{"compound": "pristine Ru(0001)", "system": "one impact of a neutral 5 eV Cl atom, perpendicular impact, aimed 0.77 Å laterally from a surface Ru atom at the very top and 1.30 Å from a deeper Ru atom 2.0 Å beneath the top, 0 K slab", "method": "r2SCAN molecular dynamics", "remark": "not checked against measurements; one trajectory, not a mean", "relaxed depth of the Cl that stays (below the host's highest atom, negative above it) [Å]": -2.0, "number of the slab's bonds left broken (between the atoms that remain, after relaxing)": 0.00}